Simulation summary

formula, symmetry, case, method, remark, result
low-density non-crystalline InGaZnO₄ (mass density 5.53 g/cm³), -, "O atom (bonded to 2 In and 2 Zn at 1.93 to 2.37 Å), defect-free, quenched sample 5", r2SCAN with semicore states, such values missed their lab check; a learned potential made the glass, ¹⁷O quadrupolar coupling constant C_Q 3.01 MHz
the reaction COOH* → CO2* + H* on Al/Ir-terminated IrAl(110), -, -, harmonic transition-state theory on r2SCAN+rVV10//rev-vdW-DF2, the same calculation in rev-vdW-DF2 missed its lab check on barriers, "log10 of the rate constant of the forward reaction in s⁻¹ at 200 °C 4.2; log10 of the rate constant of the forward reaction in s⁻¹ at 300 °C 5.7; log10 of the rate constant of the forward reaction in s⁻¹ at 400 °C 6.8; log10 of the site-normalized backward rate constant in s⁻¹ at unit coverages, 300 °C 4.4"
"amorphous mixed oxide of indium, gallium and zinc in the atomic proportions 1:1:4", -, "O atom (neighbours Ga at 1.86 Å (which has 4 O), Zn at 1.96 Å (3 O), In at 2.09 Å (5 O); 2.67 Å from the defect) at an O vacancy (charge +1; the missing O was bonded to 1 In and 2 Zn; nearest metals Zn at 1.6 Å, Zn at 1.7 Å, Zn at 2.7 Å, In at 3.0 Å and In at 3.1 Å)", HSE06 on r2SCAN geometries, a learned potential made the glass; it may ionize in a larger cell; this form is never the stable one in HSE06, s-channel spin population in the atom's projector augmented-wave sphere 0.004 electrons; p contribution to the atom's net spin in its projector augmented-wave (PAW) sphere 0.037 electrons
wurtzite ZnO, P6₃mc, "Re_{Zn} defect, with the pure elements as reservoirs", r2SCAN with HSE06 band edges, an unsure finite-size correction; not checked against measurements, midgap formation energy 1.50 eV; most stable charge state with the Fermi level at midgap 3 e